Calculated properties

Calculations on HfFeCoIn (F-43m) with LDA yield an E_form of -0.30 eV per atom. Calculations on Mn4P2O9 (Pnma) with PBEsol yield an E_form of -1.80 eV per atom. Calculations on IrAl8 (I4/mmm) with PBEsol yield an E_form of -0.21 eV per atom. Calculations on Ti2CoMg (F-43m) with HSE06 (remark: doubtful: it includes the strain energy of another functional's geometry) yield an E_form of 0.11 eV per atom. With HSE06, we obtain for ZnCoZr2 (P4/mmm) (remark: not the ground state; doubtful: the reference from which the result counts may be unsound) an E_form of -0.08 eV per atom. With HSE06, we obtain for InGa5AsSb5 (P3m1) (remark: doubtful: it includes the strain energy of another functional's geometry) an E_form of -0.27 eV per atom. Calculations on Rh2SiAs (Pmc2_1) with r2SCAN yield an E_form of -0.71 eV per atom. With PBEsol, we obtain for Al2Au2Ni2TiZr (P3m1) an E_form of -0.58 eV per atom. With SevenNet-0 (machine-learned potential), we obtain for SnCoRhBaSi (Imm2) an E_form of -0.58 eV per atom. With r²SCAN+rVV10, we obtain for CrSeBr (C2/m) an E_form of -1.05 eV per atom. Calculations on Hf2V2SSe7 (P3m1) with rev-vdW-DF2 (remark: doubtful: the cell isn't fully relaxed) yield an E_form of -0.91 eV per atom. Calculations on Z-phase CrTaN (P4/nmm) with optB88-vdW (remark: doubtful: it includes the strain energy of another functional's geometry) yield an E_form of -1.05 eV per atom. Calculations on Ti4Si5Ge3 (Cm) with r2SCAN yield an E_form of -0.48 eV per atom. Calculations on Al6GaP7 (R3m) with PBEsol yield an E_form of -0.55 eV per atom. With r2SCAN, we obtain for NiBi2O6 (P42/mnm) (spins ferromagnetic) an E_form of -1.00 eV per atom. With r2SCAN, we obtain for SnCoTe (P2_1/c) an E_form of -0.12 eV per atom. Calculations on CrHf5N6 (C2/m) with vdW-DF2 (remark: not the ground state; doubtful: it includes the strain energy of another functional's geometry) yield an E_form of -1.38 eV per atom. With PET-MAD-S 1.6 (machine-learned potential), we obtain for Ta2B (I4/mcm) an E_form of -0.59 eV per atom. Calculations on TiHfMg4O8 (P-1) with r2SCAN yield an E_form of -3.21 eV per atom. Calculations on AgCo (P4/nmm) with r2SCAN (remark: doubtful: it relaxed to a cell whose proportions differ from the given one's by over 8%) yield an E_form of 0.22 eV per atom. With HSE06, we obtain for MgAlNO (Pmc21) an E_form of -2.08 eV per atom. Calculations on AgLi8 (I4/mmm) with r2SCAN yield an E_form of -0.05 eV per atom. With r2SCAN, we obtain for SnSc4AsTe2 (P2/m) an E_form of -1.27 eV per atom. Calculations on BaMn4InO7 (F-43m) with PBEsol yield an E_form of -1.64 eV per atom.